Simulation summary

One H atom captured by the Nb monovacancy in niobium trialuminide (NbAl3) [I4/mmm] (nearest neighbors of H: 4 Al) was studied in r²SCAN, where its Bader charge on H equals -0.93 e and its H Bader volume equals 8.8 Å3.
Within HSE06, a Si vacancy with added H near the interface of SiO2 on the polar faces of 4H-SiC (3.2 Å deep in 4H-SiC, interface 1, Si-face (0001) 4H-SiC/SiO2) (remark: one site in one model; a broken-symmetry spin state) is found to have a net spin magnetic moment in charge state 0 of 1 Bohr magnetons, a shortest interatomic distance from the H atom to a bonded neighbour, C, charge state 0 of 1.104 angstrom, an IAO charge of the H atom, charge state 0 of 0.20 e and a Hirshfeld spin population of the most spin-polarized atom, C, charge state 0 of 0.57 Bohr magnetons.
Within ωB97M-V//ωB97X-D3(BJ), removal of one neutral OH fragment from the free FeO(OH)⁻ ion to leave FeO⁻ (remark: not checked against measurements; unsure, as CCSD(T) disagrees; spin-contaminated) is found to have an energy change on dissociation at 0 K of 4.40 eV.
F migration by the interstitial mechanism in α-quartz GeO2 [P3121] (path: the lowest for long-range travel along one line, charge -1) was studied in HSE06 (remark: a rival form or path lies close; not checked against measurements), where its ΔV_m (> 0 if the migration barrier rises under compression) equals -11.0 Å3, its slope of migration energy vs. tensile biaxial strain in the (001) plane equals 63 meV/%, its min. dE_m/dε over orientations (uniaxial stress ∥ [100], tensile ε > 0) equals 23 meV/% and its maximum strain derivative of the migration barrier over orientations, uniaxial stress along [100] (tensile strain positive) equals 24 meV/%.
Within harmonic transition-state theory on RPBE//rev-vdW-DF2, the decomposition of surface-bound RuO(CH2CHCHCH2) to surface-bound Ru(CH2CHCHCH2) and oxygen adatom on Ru(10-15) (remark: a bond is so stretched that an adsorbate may be little more than its pieces) is found to have a log10 of the forward rate constant in s⁻¹ at 200 °C of 8.8, a log10 of the forward rate constant in s⁻¹ at 300 °C of 9.5 and a log10 of the forward rate constant in s⁻¹ at 400 °C of 9.9.
Within r²SCAN, a Ga atom (neighbours O at 1.81, 1.86, 1.89 and 1.90 Å; nearest metal Ga at 2.74 Å; 3.11 Å from the defect) at an O vacancy (charge +1; the missing O was bonded to 3 Ga; nearest metals Ga at 1.7 Å, Ga at 1.8 Å, Ga at 2.1 Å, Ga at 3.1 Å and Ga at 3.1 Å) in Ga2O3 (amorphous) (remark: a learned potential made the glass; this form is never the stable one in HSE06) is found to have a N_s↑ − N_s↓ in the atom's PAW sphere of 0.007 electrons, a spin-up minus spin-down p occupancy of the atom's PAW sphere of 0.005 electrons and a d spin density integrated over the atom's PAW sphere of 0.001 electrons.
Within LDA, rutile TiO2 with 2 Y for Ti and 1 O vacancy in 8 formula units (lowest arrangement found, (110) film clamped to the lattice of RuO2, space group Cm, the ideal rutile cell's axes a ≤ b) (remark: not checked against measurements; the rutile cell is partly reconstructed; for one orientation of the dopants) is found to have a unit cell parameter a of 4.538 angstrom, a lattice constant b of 4.816 angstrom, a lattice parameter c of 3.083 angstrom, a formula-unit volume of 33.05 Å3 and a largest absolute difference between a cell angle and 90° of 11.1 °.
Within PBEsol ΔSCF on r²SCAN geometries, Ge_N in β-silicon nitride (charge +3, on the N site with 3 Si at 1.73 to 1.74 Å, atom: Ge with 6 N at 2.31 to 2.96 Å and 5 Si at 2.81 to 2.97 Å, part of the defect) (remark: such values missed their lab check) is found to have a Ge 2p core-level binding energy shift relative to substitutional Ge on the Si site in charge state 0 of 1.60 eV.
the gas-phase dissociative electron attachment e⁻ + TiF4(PMe3) → TiF3(PMe3) + F⁻ was studied in B2GP-PLYP-D3(BJ)//ωB97X-D3(BJ) (remark: not checked against measurements), where its thermodynamic threshold energy at 0 K equals 1.98 eV.
the gas-phase reaction Hf(NMe2)3(NEt2) → Hf(NMe2)3 + NEt2 was studied in a collision-limit estimate on ωB97M-V//PBE0-D3(BJ) (remark: not checked against measurements), where its common logarithm of an upper bound on the high-pressure-limit rate constant in s⁻¹ at 200 °C equals -23.6, its common logarithm of an upper bound on the high-pressure-limit rate constant in s⁻¹ at 300 °C equals -16.0 and its common logarithm of an upper bound on the high-pressure-limit rate constant in s⁻¹ at 400 °C equals -10.7.
The etch step (*Si)SiH2Cl → *SiCl + SiH2(g) (SiH2 leaving) on Si(111) surface with each topmost Si atom bonded to one H atom (computational cell spanning 1.15 nm² in the surface plane) was studied in HSE06-D3(BJ)//r²SCAN+rVV10 with a CCSD(T) cluster correction (remark: r2SCAN+rVV10 missed its lab check on desorption), where its energy of reaction to form the isolated products equals 2.78 eV.
Within LC-ωPBE-D3(BJ)/SMD//B3LYP-D4, Si–C bond cleavage in the low-k organosilicate cluster model Si(OSiH3)3–CH3 by OH⁻ with N(CH3)4⁺ in aqueous solution (explicit solvation by 3 extra waters, 1 molar etchant in preassociated form, associative channel) (remark: this method missed its lab check) is found to have a ΔG of the reactant complex vs. separated reactants (25 °C) of 33.7 kJ/mol, a Gibbs free energy change at 25 °C from the separated reactants to transition state 1 (Si-O bond-forming step) of 58.5 kJ/mol, a Gibbs free energy change for forming the intermediate adduct from the separated reactants at 25 °C of 20.2 kJ/mol, a Gibbs energy at 25 °C of the second transition state, where the Si–C bond is cleaved and hydrogen is transferred, referenced to infinitely separated reactants of 138.2 kJ/mol and a product-complex free energy at 25 °C, referenced to the free reactants of -106.0 kJ/mol.